DFT results

r2SCAN+rVV10 predicts that a random alloy of Ga0.933Mn0.067Sb (space group F-43m) has a mean nearest-neighbour Ga–Sb distance of 2.64 Å and a mean nearest-neighbour Mn–Sb distance of 2.67 Å.
r2SCAN predicts that a UAs₂(101) slab (space group No. 129) (As termination above As and U) has a m_loc of the uppermost U sites of 2.14 μB.
HSE06 predicts that a pseudobrookite-type FeTi₂O₅(001) slab (O termination above Ti, from the bulk band edges) has an electron affinity χ of 3.5 eV.
r2SCAN predicts that a Zr₅Pd₉P₇(010) slab (space group No. 38) (half a plane of Zr termination above Pd and, on the other side, half a plane of Zr termination above P) has a γ_avg of 1.62 J/m^2 and an average of the principal surface stresses (mean of both faces, tension positive) of 1.5 N/m.
r2SCAN+rVV10 with HSE06 band edges predicts that Se on Mo's site in 2H-MoSeS (space group P63mc) (remark: further charges may be stable) has a zero-phonon line (ZPL) for hole capture at q = -1 of 0.71 eV, a d_FC (hole capture, initial charge state -1) of 0.04 eV, a vertical emission energy for radiative hole capture by the -1 state of 0.67 eV and a photoluminescence linewidth at room temperature for recombination of a valence-band hole with the defect in charge state -1 of 0.10 eV.
r2SCAN gives a Sr₂Zn₄Ga₃Sn(112) slab (space group No. 115) (Ga termination above Zn) a surface energy of 0.8 J/m^2.
r2SCAN+rVV10 predicts that a Cs₂ZnCl₄(001) slab (space group No. 62) (Cs termination above 2 Cl, from the bulk band edges) has an electron affinity χ of 1.2 eV.
r2SCAN predicts that substitutional Sc on the Ga site complexed with substitutional S on the N site in GaN has a binding energy ((S_N–Sc_Ga)⁺ from S_N⁺ + Sc_Ga⁰, isolated defects minus complex) of 0.04 eV.